First-principles data

Calculations on Ga<sub>7</sub>InTe<sub>3</sub>Se<sub>5</sub> in P3m1, No. 156 (under biaxial strain of +1.5% in the (0001) plane) with r2SCAN+D3(BJ) yield an average volume per atom of 27.8 Å^3/atom.
With r²SCAN, we obtain for ScAl5B2N8 in P3m1 an average volume per atom of 9.8 Å^3/atom.
With GGA-PBEsol, we obtain for Sr<sub>2</sub>CaNBi in P4/mmm, No. 123 an average volume per atom of 26.2 Å^3/atom.
With MS0, we obtain for AlGaNAs in Pmm2 (Pmm2 order with 67% unlike pairs) an average volume per atom of 16.2 Å^3/atom.
Calculations on Sn6H18F2N2Pd in C2/m with r2SCAN+rVV10 yield an average volume per atom of 15.2 Å^3/atom.
With rev-vdW-DF2, we obtain for GeAs<sub>4</sub>S<sub>7</sub> in P-3m1, No. 164 an average volume per atom of 20.2 Å^3/atom.
Calculations on In3GaAs3Sb in Cm with r2SCAN+D3(BJ) yield an average volume per atom of 28.1 Å^3/atom.
Calculations on Sc<sub>2</sub>SbBi in R-3m, No. 166 with GGA-PBEsol yield an average volume per atom of 25.3 Å^3/atom.
Calculations on In<sub>8</sub>As<sub>7</sub>Sb in P-4m2, No. 115 with r²SCAN yield an average volume per atom of 29.3 Å^3/atom.
Calculations on W2TiS5Te in Cm with r2SCAN+D3(BJ) yield an average volume per atom of 19.8 Å^3/atom.
Calculations on Cu<sub>2</sub>AgS<sub>2</sub>O<sub>10</sub> in C2/m, No. 12 (pressurized to 5 GPa) with N12 (remark: doubtful: a label or description may not fit the structure that was computed) yield an average volume per atom of 11.0 Å^3/atom.
Calculations on Ce2O2Cl5 in Cmmm (-1.5% biaxial strain in the (010) plane) with SevenNet-l3i5 (machine-learned potential) yield an average volume per atom of 29.0 Å^3/atom.
With MACE-MPA-0 (machine-learned potential), we obtain for Al<sub>2</sub>PAs in Pmn2<sub>1</sub>, No. 31 (under uniaxial strain of +2.4% in the [010] direction) an average volume per atom of 22.3 Å^3/atom.
With r²SCAN, we obtain for K8NaLi3P4 in Imm2 an average volume per atom of 28.1 Å^3/atom.
With GGA-PBEsol, we obtain for B7N5P2 in R3m (-1.5% biaxial strain in the (11-20) plane) an average volume per atom of 7.2 Å^3/atom.
Calculations on Cu3AsTe4 in I-42m with PET-OMat-S (machine-learned potential) yield an average volume per atom of 27.2 Å^3/atom.